DFT (LDA) gives Cu3Au-type VPt$_3$ (remark: doubtful) a mean Fermi velocity ⟨v$_F$⟩ of 2.471 10⁵ m/s.
DFT-PBEsol gives TiPdHg$_2$ [P4/mmm] (remark: not the ground state; doubtful) a mean Fermi velocity ⟨v$_F$⟩ of 2.984 10⁵ m/s.
DFT-r2SCAN gives RuIrCuZn [F-43m] a mean Fermi velocity ⟨v$_F$⟩ of 2.270 10⁵ m/s.
DFT-HSE06 gives Ba$_2$ZnSn [Imm2] a mean Fermi velocity ⟨v$_F$⟩ of 2.635 10⁵ m/s.
DFT (LDA) predicts that In2PSb [P-4m2] (at 1.5 GPa) has a mean Fermi velocity ⟨v$_F$⟩ of 9.962 10⁵ m/s.
DFT-r2SCAN predicts that CrCoPt$_2$ [P4/mmm] ((001) in-plane biaxial strain of +4.5%, no out-of-plane cell relaxation) (remark: doubtful) has a mean Fermi velocity ⟨v$_F$⟩ of 2.671 10⁵ m/s.
DFT (LDA) predicts that HfZrN2 [P-6m2] (started as P-6m2) (remark: doubtful) has a mean Fermi velocity ⟨v$_F$⟩ of 4.701 10⁵ m/s.
BLYP predicts that LaHg2Tl [Fm-3m] has a mean Fermi velocity ⟨v$_F$⟩ of 5.041 10⁵ m/s.